Task: estimate the r2SCAN result for a Ga atom (bonded to 4 O; 3.82 Å from the defect) at an O vacancy (charge 0; the missing O was bonded to 2 Ga and 1 Zn; nearest metals Ga at 1.6 Å, Ga at 1.7 Å, Zn at 2.6 Å, Ga at 3.0 Å and Ga at 3.3 Å) in non-crystalline Ga-Zn oxide of metal composition Ga:Zn = 5:1 (remark: such values missed their lab check; a learned potential made the glass).
Answer: C_Q (e²qQ/h) of ⁷¹Ga 18.6 MHz and EFG tensor asymmetry 0.82

Q: What does LAK on r2SCAN geometries give for a Ga atom (bonded to 4 O at 1.81 to 1.92 Å) in amorphous Ga-Zn oxide (Ga:Zn = 1:1) (defect-free, quenched sample 5) (remark: such values missed their lab check; a learned potential made the glass)?
A: The C_Q (e²qQ/h) of ⁷¹Ga is -23.4 MHz.

Q: What does LAK on r2SCAN geometries give for a Ga atom (with a share of the trapped electrons; neighbours O at 1.88 and 1.99 Å; H at 1.58 Å; nearest metal Ga at 2.40 Å; 1.0 Å from the defect) at an O vacancy with one H 2.3 Å away (charge -1; as H on metal; the missing O was bonded to 3 Ga; the metals nearest to the vacant site are Ga at 1.0 Å, Ga at 1.7 Å, Ga at 3.0 Å, Ga at 3.5 Å and Ga at 3.6 Å) in amorphous Ga2O3 (remark: such values missed their lab check; a learned potential made the glass; metals trap two of the electrons; includes a lasting rearrangement of the glass; the sign means little, as η is near 1)?
A: The C_Q (e²qQ/h) of ⁷¹Ga is 27.8 MHz and the EFG tensor asymmetry is 0.98.

Task: estimate the HSE06 on r2SCAN geometries result for a Ga atom (bonded to 5 O; to 4 O without the defect; 2.53 Å from the defect) at interstitial H (charge -1; as a hydroxyl; nearest metals Ga at 2.4 Å, Ga at 2.5 Å, Ga at 2.6 Å, Ga at 2.6 Å and In at 2.8 Å) in non-crystalline In-Ga oxide of metal composition In:Ga = 1:2 (remark: such values missed their lab check; a learned potential made the glass; metals trap two of the electrons, and in HSE06 such forms are almost never as stable as charge +1; includes a lasting rearrangement of the glass).
Answer: C_Q (e²qQ/h) of ⁷¹Ga -17.7 MHz

Task: estimate the r2SCAN result for a Ga atom (bonded to 5 O; 3.97 Å from the defect) at an O vacancy (charge +2; the missing O was bonded to 4 In; nearest metals In at 2.0 Å, In at 2.3 Å, In at 2.3 Å, In at 2.4 Å and Ga at 3.8 Å) in amorphous In-Ga-Zn-O (In:Ga:Zn = 2:3:1) (remark: such values missed their lab check; a learned potential made the glass; includes a lasting rearrangement of the glass; the sign means little, as η is near 1).
Answer: C_Q (e²qQ/h) of ⁷¹Ga -14.2 MHz and EFG tensor asymmetry 0.99

Q: What does LAK on r2SCAN geometries give for a Ga atom (bonded to 5 O at 1.87 to 2.07 Å) in amorphous In-Ga-Zn-O (In:Ga:Zn = 1:4:1) (quenched structure 4, no defects) (remark: such values missed their lab check; a learned potential made the glass)?
A: The C_Q (e²qQ/h) of ⁷¹Ga is -19.0 MHz.

Q: What does LAK on r2SCAN geometries give for a Ga atom (bonded to 4 O; to 5 O without the defect; 2.09 Å from the defect) at an O vacancy (charge +2; the missing O was bonded to 1 In and 2 Ga; nearest metals Ga at 2.1 Å, Ga at 2.2 Å, In at 2.8 Å, In at 3.4 Å and In at 3.5 Å) in amorphous In-Ga-Zn-O (In:Ga:Zn = 3:1:1) (remark: such values missed their lab check; a learned potential made the glass)?
A: The C_Q (e²qQ/h) of ⁷¹Ga is -22.6 MHz.

Q: What does LAK on r2SCAN geometries give for a Ga atom (bonded to 4 O; 2.74 Å from the defect) at interstitial H (charge -1; as H on metal; nearest metals In at 1.8 Å, Zn at 1.9 Å, Ga at 2.7 Å, Zn at 2.8 Å and In at 3.6 Å) in amorphous In-Ga-Zn-O (In:Ga:Zn = 2:1:2) (remark: such values missed their lab check; a learned potential made the glass; usually not the lowest form at this charge; includes a lasting rearrangement of the glass)?
A: The C_Q (e²qQ/h) of ⁷¹Ga is 22.9 MHz.

Task: estimate the LAK on r2SCAN geometries result for a Ga atom (bonded to 4 O at 1.78 to 1.90 Å) (the lower in coupling of 2 such) in non-crystalline Ga-Zn oxide of metal composition Ga:Zn = 2:1 (quenched structure 7, no defects) (remark: such values missed their lab check; a learned potential made the glass).
Answer: C_Q (e²qQ/h) of ⁷¹Ga -18.6 MHz

Task: estimate the LAK on r2SCAN geometries result for a Ga atom (bonded to 4 O at 1.86 to 1.96 Å) in non-crystalline In-Ga oxide of metal composition In:Ga = 1:1 (quenched structure 8, no defects) (remark: such values missed their lab check; a learned potential made the glass).
Answer: C_Q (e²qQ/h) of ⁷¹Ga 19.6 MHz

Q: What does LAK on r2SCAN geometries give for a Ga atom (neighbours O at 1.81, 1.81, 1.86 and 1.94 Å; nearest metal Zn at 3.11 Å; 3.5 Å from the defect) at an O vacancy (charge +2; the missing O was bonded to 1 In and 2 Ga; nearest metals In at 1.9 Å, Ga at 2.2 Å, Ga at 2.7 Å, Ga at 3.4 Å and Ga at 3.5 Å) in amorphous In-Ga-Zn-O (In:Ga:Zn = 3:2:1) (remark: such values missed their lab check; a learned potential made the glass; includes a lasting rearrangement of the glass)?
A: The C_Q (e²qQ/h) of ⁷¹Ga is -24.1 MHz and the EFG tensor asymmetry is 0.69.

Task: estimate the HSE06 on r2SCAN geometries result for a Ga atom (bonded to 5 O; to 6 O without the defect; 2.09 Å from the defect) at an O vacancy (charge 0; the missing O was bonded to 1 In and 2 Ga; nearest metals Ga at 1.5 Å, In at 2.1 Å, Ga at 2.1 Å, In at 3.0 Å and In at 3.5 Å) in amorphous In-Ga oxide (In:Ga = 2:1) (remark: such values missed their lab check; a learned potential made the glass).
Answer: C_Q (e²qQ/h) of ⁷¹Ga -18.7 MHz

Task: estimate the LAK on r2SCAN geometries result for a Ga atom (with a share of the trapped electrons; neighbours O at 1.86, 1.87 and 1.88 Å; nearest metal Zn at 2.58 Å; 1.71 Å from the defect) at an O vacancy with one H 2.9 Å away (charge -1; as H on metal; the missing O was bonded to 1 Ga and 3 Zn; the metals nearest to the vacant site are Zn at 1.7 Å, Ga at 1.7 Å, Zn at 1.7 Å, Zn at 2.6 Å and Zn at 2.9 Å) in amorphous In-Ga-Zn-O (In:Ga:Zn = 1:3:6) (remark: such values missed their lab check; a learned potential made the glass; metals trap two of the electrons, and in HSE06 such forms are almost never as stable as charge +1).
Answer: C_Q (e²qQ/h) of ⁷¹Ga -9.0 MHz and EFG tensor asymmetry 0.45

Task: estimate the HSE06 on r2SCAN geometries result for a Ga atom (bonded to 5 O; 2.34 Å from the defect) at interstitial H (charge +1; as a hydroxyl; nearest metals Ga at 2.3 Å, Ga at 2.5 Å, Ga at 2.7 Å, In at 2.9 Å and In at 3.1 Å) in non-crystalline In-Ga oxide of metal composition In:Ga = 1:5 (remark: such values missed their lab check; a learned potential made the glass).
Answer: C_Q (e²qQ/h) of ⁷¹Ga -12.0 MHz

Task: estimate the r2SCAN with semicore states result for a Ga atom (bonded to 4 O at 1.82 to 1.88 Å) (the higher in coupling of 2 such) in amorphous In-Ga-Zn-O (In:Ga:Zn = 1:2:1) (quenched structure 8, no defects) (remark: such values missed their lab check; a learned potential made the glass).
Answer: C_Q (e²qQ/h) of ⁷¹Ga 22.2 MHz